| crystal | symmetry | method | result |
|---|---|---|---|
| monoclinic HfSnO4 | P2/c | r2SCANh | calculated band gap 5.13 eV |
| tetragonal Ba3SiO5 | I4/mcm | r2SCAN+rVV10 | calculated band gap 3.93 eV |
| stannite Cu2ZnSiS4 | - | DD-r2SCANH with spin-orbit coupling | excess of the least direct gap over the band gap by DD-r2SCANH 0.00 eV |
| rhombohedral ScNi6Ge4 | R-3m | r2SCAN, Reuss's bound at 300 K | Reuss bulk modulus at 300 K by r2SCAN 152.7 GPa |